r2SCAN predicts that SrAu6Al (R-3m) has an imaginary part of the interband dielectric function at 0.5 eV of 88, an imaginary part of the interband dielectric function at 0.75 eV of 45, an imaginary part of the interband dielectric function at 1 eV of 24, an imaginary part of the interband dielectric function at 1.25 eV of 22, an imaginary part of the interband dielectric function at 1.5 eV of 21 and an imaginary part of the interband dielectric function at 2 eV of 21.
r2SCAN predicts that Mg3Zr5 (Pmm2) has an imaginary part of the interband dielectric function at 3 eV of 13 and an imaginary part of the interband dielectric function at 5 eV of 5.3.